Relaxed structures from a DFT study of these cases:
- In on Si's site with added H near the interface of SiO2 on Si0.75Ge0.25(001) strained to Si
- In on Si's site near the interface of SiO2 on Si0.75Ge0.25(001) strained to Si

They can include metastable forms and reference structures, such as a clean host or a free molecule. Learned potentials proposed many of the starting structures, and made any amorphous part.

A periodic cell (Ge20H7InO69Si112, charge -1, net moment 1 μB), relaxed in r2SCAN:
209
Lattice="10.8886 0 0 0 10.8886 0 0.5327 0.1803 30.2467" pbc="T T T"
O 2.806 8.214 0.125
O 8.323 2.722 0.225
Si 4.387 4.131 0.635
Si 1.645 7.121 0.572
Si 3.929 9.334 0.608
Si 1.272 1.305 0.7
Si 7.245 1.582 0.748
Si 7.44 7.401 0.736
Si 9.134 9.12 0.727
Si 9.431 3.798 0.818
Si 2.796 5.436 1.831
Si 2.823 0.061 1.945
Si 8.308 5.545 1.939
Si 0.088 8.224 1.942
Si 5.571 8.224 1.924
Si 5.676 2.788 2.036
Si 8.286 10.868 2.077
Si 0.039 2.635 2.162
Si 4.193 6.797 3.24
Si 4.208 1.422 3.303
Si 1.489 4.095 3.307
Si 9.691 6.824 3.344
Si 1.462 9.577 3.317
Si 6.988 4.176 3.373
Si 6.844 9.572 3.389
Si 9.606 1.3 3.501
Si 2.861 8.197 4.63
Si 2.87 2.779 4.688
Ge 0.125 5.44 4.738
Ge 5.524 5.469 4.724
Si 8.294 8.203 4.681
Ge 5.5 0.046 4.769
Si 8.299 2.785 4.751
Ge 0.12 10.842 4.82
Ge 1.517 1.416 6.132
Ge 6.921 1.442 6.15
Si 4.181 4.098 6.135
Ge 1.521 6.863 6.105
Ge 6.944 6.861 6.121
Si 4.145 9.524 6.118
Si 9.644 4.089 6.151
Si 9.605 9.49 6.163
Si 5.538 2.783 7.533
Si 10.999 2.756 7.515
Si 2.851 5.469 7.508
Si 8.294 5.455 7.511
Si 5.545 8.219 7.495
Si 10.998 8.179 7.52
Si 2.84 10.893 7.521
Si 8.286 10.908 7.502
Si 4.176 1.407 8.86
Si 9.638 1.384 8.862
Si 1.483 4.097 8.859
Si 6.936 4.106 8.891
Si 9.642 6.822 8.872
Si 4.2 6.851 8.857
Si 1.474 9.536 8.885
Si 6.906 9.577 8.858
Si 8.303 2.735 10.244
Si 2.846 2.766 10.233
Si 2.873 8.211 10.245
Si 8.29 8.227 10.187
Ge 10.993 5.425 10.263
Ge 5.54 5.471 10.263
Ge 5.522 10.937 10.261
Ge 10.989 10.907 10.274
Ge 1.537 6.813 11.641
Ge 6.949 6.888 11.628
Si 9.605 9.524 11.628
Ge 1.536 1.398 11.686
Ge 6.909 1.429 11.698
Si 9.641 4.039 11.659
Si 4.171 4.09 11.659
Si 4.165 9.591 11.679
Si 8.28 5.432 12.932
Si 10.996 8.172 12.92
Si 5.559 8.271 13.005
Si 8.23 10.844 13.022
Si 5.473 2.779 13.093
Si 11.045 2.751 13.063
Si 2.889 5.44 13.089
Si 2.868 10.923 13.155
Si 6.711 4.392 14.22
Si 9.665 1.278 14.275
Si 1.412 9.446 14.304
Si 4.215 6.951 14.364
Si 4.225 1.424 14.55
Si 1.579 4.033 14.477
Si 6.868 9.562 14.474
In 9.66 6.771 14.57
H 7.675 3.521 15.328
Si 10.89 10.716 15.624
Si 2.748 8.168 15.719
Ge 5.721 5.834 15.81
Si 3.1 2.941 15.943
Si 8.19 8.29 15.92
Ge 5.599 10.955 15.944
Si 8.681 2.456 15.987
Ge 11.169 5.292 16.001
O 1.122 0.805 16.332
Si 4.257 4.605 17.062
Si 3.941 9.627 17.081
Si 1.872 6.523 17.198
Si 9.403 9.74 17.183
Si 7.354 1.089 17.296
Si 10.3 3.507 17.257
Si 0.998 1.87 17.542
O 2.515 2.46 17.461
Ge 6.886 7.192 17.555
O 3.14 5.619 17.726
H 3.035 10.535 17.836
O 8.375 10.835 17.884
O 5.117 3.972 18.292
O 1.178 7.165 18.535
O 10.088 8.945 18.453
O 6.828 1.972 18.567
H 9.836 3.819 18.624
Si 5.271 8.551 18.626
O 0.572 1.026 18.866
Si 6.365 3.412 19.129
O 7.611 4.46 19.17
O 9.613 6.413 19.212
Si 10.687 7.645 19.211
Si 8.029 6.031 19.382
O 5.895 9.839 19.467
O 4.633 7.572 19.793
Si 11.021 1.152 20.409
O 5.833 3.19 20.629
O 9.411 1.085 20.69
O 11.061 8.102 20.727
O 0.683 2.566 20.941
O 4.701 0.817 21.036
O 7.75 6.344 20.975
Si 5.654 10.406 20.963
O 0.771 10.733 21.136
O 3.265 2.962 21.267
Si 4.524 7.698 21.4
Si 4.739 2.372 21.479
O 7.083 10.849 21.549
O 1.599 4.956 21.651
Si 10.967 9.383 21.705
Si 8.635 0.218 21.83
Si 1.79 3.335 21.818
O 3.012 7.297 21.817
O 4.933 9.218 21.818
O 9.389 9.679 21.956
O 5.502 6.677 22.178
Si 7.003 6.132 22.397
Si 2.334 6.051 22.589
O 7.003 4.576 22.875
O 5.233 2.547 23.017
O 0.808 9.079 23.107
O 8.742 1.004 23.236
O 1.535 2.83 23.331
O 3.505 5.224 23.347
O 7.656 6.997 23.607
O 1.348 6.6 23.742
Si 6.231 3.522 23.841
H 2 3.249 24.063
Si 0.655 7.963 24.257
O 10.002 7.646 24.501
Si 8.114 1.222 24.698
O 7.238 2.583 24.686
O 5.372 4.38 24.916
Si 3.947 5.127 24.888
Si 8.539 7.203 24.944
O 7.212 10.812 25.115
O 4.058 6.594 25.547
O 2.773 4.221 25.554
O 1.301 8.494 25.623
O 9.353 1.433 25.718
O 8.626 5.795 25.757
O 7.967 8.383 25.907
O 5.451 8.851 25.925
H 2.763 10.535 25.988
Si 6.895 9.58 26.13
O 0.76 2.72 26.376
Si 4.566 7.681 26.638
Si 2.129 9.402 26.672
Si 2.037 3.589 26.844
Si 10.163 2.242 26.85
O 9.341 3.601 27.197
Si 8.944 5.177 27.22
O 3.282 8.42 27.294
O 3.107 2.629 27.575
O 6.927 10.219 27.624
O 5.271 4.179 27.652
O 5.44 6.855 27.735
O 1.634 4.81 27.811
O 1.126 9.979 27.804
O 10.175 6.032 27.874
O 5.367 1.474 27.958
O 10.36 1.198 28.079
O 7.605 5.336 28.105
Si 4.559 2.841 28.25
Si 6.018 5.462 28.335
Si 6.152 0.258 28.703
Si 0.567 5.56 28.763
Si 11.024 10.785 28.798
O 9.907 9.764 29.388
O 1.356 6.775 29.48
H 7.686 7.36 29.545
O 5.101 10.213 29.508
O 7.219 0.959 29.683
O 4.406 3.137 29.835
O 10.896 4.489 29.824
H 2.317 2.42 29.941
O 5.73 5.4 29.933
O 0.933 0.368 30.115

A periodic cell (Ge20H7InO69Si112, charge -1, net moment 1 μB), relaxed in r2SCAN:
209
Lattice="10.8886 0 0 0 10.8886 0 0.5327 0.1803 30.2467" pbc="T T T"
O 2.825 8.215 0.127
O 8.342 2.725 0.23
Si 1.666 7.127 0.591
Si 3.941 9.334 0.63
Si 1.294 1.305 0.722
Si 4.408 4.134 0.661
Si 9.15 9.118 0.748
Si 7.266 1.59 0.769
Si 9.449 3.793 0.84
Si 7.464 7.398 0.761
Si 2.815 5.438 1.845
Si 5.587 8.223 1.934
Si 2.839 0.055 1.965
Si 8.331 5.537 1.958
Si 0.105 8.226 1.958
Si 5.7 2.791 2.058
Si 8.304 10.866 2.09
Si 0.055 2.628 2.179
Si 4.228 1.423 3.311
Si 1.514 4.088 3.311
Si 4.212 6.8 3.252
Si 1.485 9.57 3.337
Si 7.018 4.17 3.397
Si 9.713 6.822 3.353
Si 6.865 9.564 3.397
Si 9.621 1.296 3.518
Si 2.882 8.19 4.638
Si 2.892 2.777 4.686
Ge 0.14 5.426 4.737
Ge 5.541 5.463 4.732
Si 8.315 8.197 4.673
Ge 5.515 0.034 4.769
Si 8.321 2.775 4.769
Ge 0.136 10.835 4.831
Ge 1.544 1.414 6.134
Si 4.199 4.086 6.14
Ge 1.541 6.847 6.107
Ge 6.973 6.857 6.122
Si 4.166 9.513 6.123
Ge 6.939 1.421 6.159
Si 9.671 4.078 6.162
Si 9.62 9.474 6.162
Si 0.14 2.75 7.521
Si 5.548 2.762 7.531
Si 2.866 5.448 7.506
Si 8.312 5.433 7.505
Si 5.564 8.208 7.488
Si 11.009 8.161 7.509
Si 2.861 10.881 7.513
Si 8.301 10.875 7.502
Si 9.65 1.376 8.835
Si 4.217 6.839 8.837
Si 4.195 1.388 8.864
Si 1.524 4.076 8.878
Si 6.957 4.079 8.875
Si 9.66 6.797 8.862
Si 1.495 9.519 8.858
Si 6.93 9.54 8.87
Si 8.311 2.705 10.223
Ge 5.538 5.431 10.231
Si 2.899 8.206 10.21
Si 8.303 8.167 10.192
Ge 11.007 10.9 10.229
Si 2.888 2.745 10.26
Ge 11.005 5.402 10.256
Ge 5.537 10.907 10.257
Si 9.647 4.004 11.638
Ge 1.579 6.802 11.604
Ge 6.937 6.824 11.622
Si 9.609 9.527 11.566
Ge 1.542 1.375 11.674
Ge 6.908 1.417 11.696
Si 4.22 4.07 11.691
Si 4.17 9.569 11.672
Si 11.079 8.264 12.829
Si 8.203 5.3 12.929
Si 11.044 2.72 13.047
Si 5.543 8.209 12.976
Si 8.255 10.82 12.973
Si 2.906 5.422 13.072
Si 2.891 10.925 13.139
Si 5.53 2.773 13.161
In 9.917 6.563 14.224
Si 9.625 1.281 14.258
Si 1.463 9.455 14.295
Si 1.6 4.009 14.439
Si 4.263 6.876 14.376
Si 6.87 9.525 14.386
Si 6.975 4.109 14.485
Si 4.219 1.415 14.565
Si 10.892 10.713 15.58
Si 8.399 2.661 15.696
Si 2.788 8.138 15.702
Ge 5.776 5.717 15.831
H 8.966 7.312 15.766
Ge 5.616 10.913 15.91
Si 3.063 2.941 15.973
Ge 0.31 5.274 15.982
Si 7.999 8.407 16.097
O 1.08 0.807 16.341
Si 10.098 3.514 17.067
Si 4.23 4.601 17.113
Si 3.932 9.635 17.068
Si 7.329 1.208 17.171
Si 1.855 6.548 17.183
Si 9.411 9.831 17.19
Si 0.841 1.918 17.492
O 2.334 2.573 17.459
Ge 6.755 7.156 17.641
O 3.12 5.654 17.727
H 3.011 10.597 17.73
O 8.467 0.17 17.759
H 9.637 3.874 18.424
O 5.035 4.015 18.404
O 6.797 2.049 18.465
O 1.117 7.219 18.481
O 10.035 9.017 18.477
Si 5.178 8.568 18.678
O 0.436 1.113 18.841
Si 6.332 3.432 19.152
O 7.56 4.5 19.22
O 9.566 6.465 19.192
Si 10.645 7.694 19.2
Si 7.995 6.064 19.431
O 5.861 9.829 19.511
O 4.515 7.609 19.836
Si 10.972 1.195 20.409
O 5.862 3.106 20.65
O 9.371 1.134 20.731
O 11.045 8.126 20.71
O 0.683 2.588 20.941
O 7.762 6.374 21.025
Si 5.632 10.398 21.013
O 4.656 0.791 21.092
O 0.74 10.758 21.087
O 3.271 2.983 21.266
Si 4.726 2.355 21.509
Si 4.483 7.7 21.451
O 7.062 10.864 21.573
O 1.588 4.966 21.674
Si 10.953 9.41 21.689
Si 1.794 3.345 21.827
Si 8.613 0.239 21.862
O 2.977 7.319 21.891
O 4.939 9.203 21.878
O 9.375 9.701 21.944
O 5.476 6.648 22.164
Si 6.981 6.134 22.431
Si 2.298 6.058 22.637
O 6.99 4.572 22.883
O 5.211 2.552 23.044
O 0.806 9.099 23.082
O 8.731 0.998 23.276
O 1.548 2.818 23.332
O 3.472 5.234 23.386
O 7.601 7.001 23.652
O 1.284 6.609 23.762
Si 6.218 3.525 23.863
H 2.006 3.227 24.075
Si 0.621 8.001 24.249
O 9.953 7.726 24.462
Si 8.1 1.225 24.739
O 7.224 2.586 24.705
O 5.367 4.398 24.929
Si 3.934 5.13 24.922
Si 8.525 7.226 24.963
O 7.195 10.815 25.145
O 2.772 4.205 25.576
O 4.043 6.599 25.572
O 1.271 8.53 25.611
O 9.338 1.443 25.753
O 8.677 5.818 25.76
O 7.947 8.385 25.942
O 5.433 8.86 25.956
H 2.762 10.543 25.983
Si 6.878 9.585 26.167
O 0.758 2.716 26.4
Si 4.544 7.689 26.666
Si 2.11 9.422 26.67
Si 10.157 2.253 26.883
Si 2.034 3.585 26.874
O 9.343 3.621 27.212
Si 8.955 5.199 27.235
O 3.247 8.426 27.296
O 3.105 2.632 27.609
O 5.261 4.192 27.666
O 6.927 10.227 27.654
O 1.629 4.82 27.819
O 5.412 6.866 27.766
O 1.109 10.01 27.792
O 10.177 6.047 27.909
O 5.375 1.485 27.972
O 10.348 1.217 28.114
O 7.594 5.365 28.081
Si 4.562 2.849 28.275
Si 6.012 5.472 28.351
Si 6.154 0.272 28.732
Si 0.574 5.568 28.79
Si 11.025 10.8 28.819
O 9.92 9.77 29.407
O 1.374 6.778 29.498
O 5.101 10.228 29.53
H 7.711 7.347 29.571
O 7.225 0.974 29.703
O 10.913 4.488 29.843
O 4.427 3.14 29.859
O 5.754 5.397 29.95
H 2.34 2.429 29.972
O 0.959 0.376 30.119

A periodic cell (Ge20H7InO69Si112, charge -1, net moment 1 μB), relaxed in r2SCAN:
209
Lattice="10.8886 0 0 0 10.8886 0 0.5327 0.1803 30.2467" pbc="T T T"
O 2.82 8.213 0.126
O 8.336 2.723 0.223
Si 4.403 4.135 0.633
Si 1.659 7.121 0.574
Si 3.939 9.337 0.609
Si 1.283 1.304 0.699
Si 7.256 1.584 0.746
Si 7.454 7.4 0.737
Si 9.147 9.122 0.728
Si 9.446 3.797 0.817
Si 2.812 5.436 1.831
Si 2.832 0.06 1.947
Si 8.324 5.544 1.939
Si 0.102 8.225 1.943
Si 5.584 8.224 1.923
Si 5.691 2.79 2.036
Si 8.297 10.87 2.076
Si 0.049 2.632 2.165
Si 4.207 6.798 3.241
Si 4.221 1.424 3.301
Si 1.503 4.095 3.304
Si 9.705 6.825 3.343
Si 1.476 9.575 3.321
Si 7.007 4.173 3.376
Si 6.856 9.572 3.388
Si 9.617 1.299 3.505
Si 2.874 8.196 4.635
Si 2.884 2.78 4.686
Ge 0.139 5.44 4.737
Ge 5.541 5.468 4.722
Si 8.307 8.203 4.679
Ge 5.512 0.046 4.767
Si 8.314 2.78 4.763
Ge 0.133 10.841 4.821
Ge 1.531 1.417 6.129
Si 4.197 4.099 6.132
Ge 1.533 6.861 6.107
Ge 6.959 6.86 6.117
Si 4.16 9.525 6.12
Ge 6.931 1.435 6.157
Si 9.664 4.09 6.156
Si 9.617 9.49 6.162
Si 0.135 2.756 7.52
Si 5.548 2.781 7.537
Si 2.869 5.469 7.506
Si 8.308 5.455 7.509
Si 5.561 8.217 7.492
Si 11.008 8.179 7.519
Si 2.853 10.897 7.519
Si 8.299 10.9 7.509
Si 4.188 1.405 8.869
Si 9.649 1.39 8.859
Si 1.518 4.093 8.865
Si 6.951 4.106 8.888
Si 9.655 6.819 8.874
Si 4.213 6.855 8.855
Si 1.484 9.542 8.879
Si 6.924 9.558 8.867
Si 8.315 2.74 10.246
Ge 11.017 5.423 10.25
Si 2.884 8.22 10.237
Si 8.3 8.204 10.211
Si 2.869 2.765 10.263
Ge 5.555 5.471 10.257
Ge 5.539 10.926 10.255
Ge 10.996 10.912 10.268
Si 9.661 4.053 11.647
Ge 1.554 6.815 11.623
Si 9.617 9.53 11.623
Ge 1.528 1.397 11.697
Ge 6.918 1.419 11.688
Si 4.212 4.093 11.677
Ge 6.954 6.861 11.653
Si 4.175 9.593 11.675
Si 11.013 8.177 12.899
Si 8.303 5.403 12.958
Si 5.565 8.271 13.002
Si 8.246 10.855 13.027
Si 5.533 2.776 13.119
Si 11.029 2.759 13.075
Si 2.907 5.452 13.068
Si 2.882 10.94 13.147
Si 9.612 1.335 14.307
Si 1.427 9.457 14.269
Si 1.587 4.061 14.446
Si 6.975 4.157 14.369
Si 4.253 6.925 14.363
Si 6.862 9.571 14.468
Si 4.22 1.444 14.553
In 9.663 6.813 14.561
Si 10.883 10.732 15.588
Si 2.769 8.167 15.7
Ge 5.792 5.745 15.758
Si 8.29 2.857 15.918
Si 3.081 2.977 15.942
Si 8.164 8.297 15.927
Ge 5.58 10.957 15.938
Ge 0.295 5.322 15.965
O 1.135 0.768 16.331
H 7.585 3.885 16.856
Si 10.211 3.519 17.1
Si 4.279 4.62 17.062
Si 3.944 9.618 17.085
Si 9.393 9.775 17.14
Si 7.314 1.18 17.237
Si 1.879 6.54 17.177
O 2.416 2.536 17.436
Si 0.919 1.892 17.474
Ge 6.875 7.145 17.542
O 3.165 5.658 17.702
O 8.436 10.983 17.742
H 3.029 10.522 17.834
O 5.12 3.999 18.312
O 10.047 8.988 18.437
H 9.803 3.855 18.484
O 1.157 7.208 18.487
O 6.813 1.964 18.588
Si 5.279 8.531 18.62
O 0.493 1.106 18.83
Si 6.367 3.417 19.144
O 9.607 6.441 19.203
Si 10.668 7.683 19.179
O 7.615 4.458 19.275
Si 8.03 6.036 19.4
O 5.911 9.82 19.462
O 4.64 7.559 19.792
Si 10.979 1.197 20.383
O 5.804 3.183 20.633
O 9.375 1.118 20.685
O 11.064 8.138 20.688
O 0.65 2.6 20.932
O 4.685 0.807 21.025
O 7.757 6.396 20.987
Si 5.649 10.403 20.95
O 0.748 10.772 21.086
O 3.237 2.944 21.279
Si 4.525 7.696 21.398
Si 4.717 2.361 21.478
O 1.595 4.971 21.637
O 7.067 10.861 21.553
Si 10.962 9.417 21.666
Si 8.619 0.234 21.824
Si 1.766 3.348 21.814
O 3.01 7.306 21.809
O 4.931 9.217 21.809
O 9.382 9.699 21.927
O 5.498 6.678 22.189
Si 7.003 6.143 22.399
Si 2.323 6.065 22.58
O 7.001 4.58 22.86
O 5.219 2.545 23.015
O 0.807 9.112 23.067
O 8.739 1.002 23.239
O 1.493 2.857 23.329
O 3.485 5.235 23.348
O 7.655 6.997 23.619
O 1.328 6.628 23.719
Si 6.224 3.527 23.825
H 1.979 3.258 24.057
Si 0.653 8.004 24.224
O 9.999 7.703 24.489
Si 8.107 1.229 24.698
O 7.231 2.59 24.675
O 5.371 4.393 24.9
Si 3.942 5.132 24.882
Si 8.55 7.222 24.942
O 7.206 10.82 25.12
O 4.051 6.595 25.549
O 2.779 4.214 25.552
O 1.32 8.538 25.58
O 9.343 1.446 25.721
O 8.67 5.814 25.753
O 7.963 8.388 25.914
O 5.447 8.855 25.926
H 2.783 10.565 26.005
Si 6.891 9.584 26.132
O 0.764 2.717 26.377
Si 4.559 7.686 26.635
Si 2.134 9.423 26.658
Si 10.163 2.249 26.85
Si 2.04 3.589 26.843
O 9.352 3.615 27.2
Si 8.956 5.191 27.219
O 3.273 8.428 27.286
O 3.107 2.634 27.585
O 5.27 4.186 27.648
O 6.927 10.221 27.627
O 5.43 6.862 27.738
O 1.633 4.817 27.8
O 1.116 9.985 27.786
O 10.176 6.042 27.898
O 5.372 1.48 27.957
O 10.357 1.205 28.08
O 7.603 5.35 28.082
Si 4.563 2.847 28.249
Si 6.018 5.469 28.327
Si 6.156 0.264 28.703
Si 0.577 5.561 28.767
Si 11.028 10.791 28.791
O 9.916 9.77 29.391
O 1.372 6.771 29.484
H 7.702 7.357 29.546
O 5.105 10.222 29.512
O 7.226 0.964 29.682
O 4.421 3.14 29.836
O 10.919 4.482 29.827
O 5.745 5.402 29.928
H 2.333 2.43 29.954
O 0.951 0.374 30.101

A periodic cell (Ge20H7InO69Si112), relaxed in r2SCAN:
209
Lattice="10.8886 0 0 0 10.8886 0 0.5327 0.1803 30.2467" pbc="T T T"
O 2.818 8.204 0.132
O 8.335 2.714 0.227
Si 4.397 4.125 0.632
Si 1.657 7.112 0.573
Si 3.938 9.326 0.61
Si 1.279 1.29 0.701
Si 7.255 1.576 0.745
Si 7.45 7.386 0.738
Si 9.141 9.11 0.727
Si 9.445 3.788 0.816
Si 2.807 5.428 1.832
Si 2.831 0.049 1.948
Si 8.32 5.531 1.94
Si 0.099 8.215 1.941
Si 5.581 8.212 1.924
Si 5.688 2.78 2.035
Si 8.295 10.859 2.076
Si 0.05 2.624 2.164
Si 4.205 6.785 3.241
Si 4.219 1.413 3.299
Si 1.5 4.086 3.304
Si 9.703 6.814 3.34
Si 1.474 9.563 3.32
Si 7.004 4.159 3.378
Si 6.854 9.561 3.386
Si 9.617 1.287 3.501
Si 2.873 8.183 4.635
Si 2.881 2.769 4.683
Ge 0.135 5.428 4.734
Ge 5.537 5.454 4.722
Si 8.305 8.191 4.674
Ge 5.509 0.034 4.764
Si 8.313 2.764 4.761
Ge 0.13 10.828 4.819
Ge 1.529 1.405 6.123
Si 4.192 4.084 6.131
Ge 1.531 6.846 6.105
Ge 6.959 6.848 6.112
Si 4.16 9.513 6.118
Ge 6.929 1.417 6.155
Si 9.663 4.077 6.154
Si 9.614 9.475 6.158
Si 0.135 2.744 7.516
Si 5.544 2.763 7.53
Si 8.302 5.439 7.504
Si 2.863 5.453 7.506
Si 5.564 8.205 7.488
Si 11.005 8.164 7.514
Si 2.851 10.887 7.512
Si 8.293 10.878 7.507
Si 9.64 1.378 8.845
Si 4.212 6.844 8.844
Si 4.19 1.388 8.866
Si 1.518 4.074 8.871
Si 6.937 4.093 8.881
Si 9.653 6.799 8.865
Si 1.48 9.533 8.866
Si 6.924 9.538 8.878
Si 8.294 2.718 10.229
Ge 11.006 5.404 10.248
Si 2.891 8.219 10.217
Si 8.3 8.166 10.214
Ge 10.994 10.908 10.248
Si 2.881 2.748 10.265
Ge 5.535 5.452 10.253
Ge 5.535 10.912 10.261
Si 9.648 4.013 11.628
Ge 1.577 6.796 11.586
Si 9.616 9.519 11.596
Ge 1.538 1.379 11.681
Ge 6.906 1.415 11.696
Si 4.213 4.075 11.697
Ge 6.943 6.824 11.66
Si 4.173 9.574 11.679
Si 11.092 8.213 12.844
Si 11.014 2.718 13.038
Si 8.238 5.288 12.96
Si 5.558 8.245 13.009
Si 8.234 10.824 12.996
Si 2.906 5.459 13.069
Si 2.882 10.929 13.147
Si 5.531 2.772 13.159
Si 9.619 1.28 14.273
In 9.472 6.99 14.303
Si 1.452 9.446 14.295
Si 1.514 4.085 14.396
Si 4.273 6.89 14.39
Si 6.966 4.109 14.492
Si 6.82 9.599 14.455
Si 4.165 1.469 14.564
Si 10.897 10.709 15.59
Si 8.371 2.642 15.709
Si 2.789 8.147 15.713
Ge 5.797 5.734 15.835
Si 3.005 3.025 15.946
Si 8.12 8.348 15.935
Ge 5.536 10.979 15.939
H 10.158 6.258 16
Ge 0.377 5.168 16.174
O 1.124 0.786 16.324
Si 10.056 3.413 17.142
Si 4.25 4.619 17.105
Si 3.926 9.625 17.105
Si 9.395 9.79 17.149
Si 7.306 1.181 17.194
Si 1.915 6.58 17.256
O 2.307 2.615 17.432
Si 0.859 1.868 17.494
Ge 6.869 7.183 17.564
O 8.431 0.113 17.731
O 3.186 5.692 17.772
H 2.983 10.52 17.828
O 5.051 3.945 18.348
O 6.84 2.024 18.508
H 9.628 3.747 18.514
O 1.15 7.26 18.518
O 10.014 8.991 18.45
Si 5.269 8.56 18.645
O 0.487 1.059 18.843
Si 6.346 3.422 19.144
O 7.563 4.503 19.173
O 9.607 6.438 19.189
Si 10.646 7.701 19.211
Si 8.022 6.058 19.403
O 5.906 9.846 19.473
O 4.638 7.574 19.8
Si 10.996 1.186 20.407
O 5.862 3.149 20.645
O 9.393 1.129 20.71
O 11.027 8.145 20.719
O 0.697 2.597 20.9
O 4.685 0.81 21.045
O 7.769 6.361 20.994
Si 5.655 10.412 20.975
O 0.76 10.764 21.112
O 3.278 2.98 21.258
Si 4.53 7.697 21.413
Si 4.739 2.365 21.495
O 1.605 4.974 21.635
O 7.079 10.874 21.553
Si 10.96 9.422 21.71
Si 1.798 3.354 21.802
O 3.014 7.308 21.816
O 4.948 9.214 21.824
Si 8.624 0.256 21.853
O 9.385 9.721 21.971
O 5.507 6.666 22.174
Si 7.008 6.131 22.414
Si 2.329 6.064 22.59
O 7.006 4.571 22.877
O 5.229 2.548 23.03
O 0.819 9.104 23.095
O 8.727 1.037 23.256
O 1.527 2.835 23.305
O 3.494 5.234 23.35
O 7.652 6.997 23.622
O 1.333 6.62 23.728
Si 6.227 3.528 23.854
H 1.989 3.236 24.049
Si 0.654 7.989 24.248
O 9.996 7.685 24.483
Si 8.1 1.231 24.724
O 7.223 2.592 24.714
O 5.369 4.4 24.915
Si 3.936 5.132 24.892
Si 8.548 7.215 24.95
O 7.202 10.813 25.12
O 2.77 4.207 25.546
O 4.037 6.596 25.556
O 1.305 8.513 25.613
O 9.338 1.431 25.743
O 8.661 5.806 25.758
O 7.968 8.386 25.916
O 5.448 8.844 25.926
H 2.765 10.551 25.996
Si 6.89 9.578 26.135
O 0.759 2.708 26.376
Si 4.557 7.682 26.643
Si 2.129 9.415 26.672
Si 2.035 3.581 26.841
Si 10.162 2.243 26.865
O 9.351 3.609 27.208
Si 8.952 5.184 27.225
O 3.277 8.43 27.298
O 3.104 2.628 27.582
O 6.925 10.215 27.629
O 5.268 4.177 27.653
O 5.427 6.854 27.741
O 1.629 4.809 27.798
O 1.121 9.984 27.803
O 10.172 6.038 27.9
O 5.367 1.471 27.963
O 10.361 1.205 28.099
O 7.601 5.343 28.091
Si 4.558 2.839 28.251
Si 6.015 5.461 28.331
Si 6.153 0.256 28.705
Si 0.574 5.555 28.765
Si 11.023 10.784 28.803
O 9.908 9.758 29.392
O 1.371 6.764 29.484
H 7.697 7.342 29.549
O 5.106 10.212 29.517
O 7.224 0.955 29.684
O 4.411 3.132 29.839
O 10.918 4.478 29.831
H 2.326 2.404 29.942
O 5.74 5.394 29.934
O 0.933 0.354 30.127
